* RhYC<sub>2</sub> in Amm2: PET-MAD-S 1.6 (machine-learned potential) formation energy -0.51 eV per atom
* ZnHgCdSe<sub>3</sub> in Imm2: r²SCAN formation energy -0.60 eV per atom
* ZrBaN<sub>2</sub> in P4/nmm: r²SCAN formation energy -1.59 eV per atom
* InCuSiTe<sub>4</sub> in I-4: MS0 formation energy -0.16 eV per atom
* AuNaCs<sub>2</sub>O in P4/mmm: SevenNet-l3i5+D3(BJ) (machine-learned potential) formation energy -0.73 eV per atom
* Ni<sub>2</sub>RhCo<sub>3</sub>Al<sub>2</sub> in Fmmm: PBEsol formation energy -0.29 eV per atom
* Ni<sub>3</sub>CoFe<sub>8</sub> in C2/m: SevenNet-l3i5 (machine-learned potential) formation energy -0.07 eV per atom
* ordered PdIn<sub>0.5</sub>Ga<sub>0.5</sub> in Fm-3m: LDA formation energy -0.54 eV per atom
* GaBaH<sub>5</sub> in P2<sub>1</sub>: LDA (remark: doubtful: this method may have relaxed the cell to another structure than the given one) formation energy -0.45 eV per atom
* ordered AgI<sub>0.25</sub>Cl<sub>0.75</sub> in Pm-3m: RPA@r²SCAN formation energy -0.52 eV per atom
* Ca<sub>2</sub>SiTe<sub>4</sub> in I-42m: PET-MAD-S 1.6+D3(BJ) (machine-learned potential) formation energy -0.92 eV per atom
* TiZn<sub>2</sub>O<sub>4</sub> in Pbam: LAK (remark: doubtful: it includes the strain energy of another functional's geometry) formation energy -2.43 eV per atom [observed: TiZn2O4 (Fd-3m): formation enthalpy -1650 kJ/mol (298 K)]
* V2MoRe in F-43m: MACE-MPA-0 (machine-learned potential) formation energy -0.24 eV per atom
* AlAuMoTi in Pmmm: vdW-DF3-opt1 (remark: doubtful: it includes the strain energy of another functional's geometry) formation energy -0.40 eV per atom
* Ca2ZnAs2 in Cmc21: r²SCAN formation energy -1.17 eV per atom
* CuAuZr<sub>4</sub> in Cmmm: r²SCAN+rVV10 formation energy -0.29 eV per atom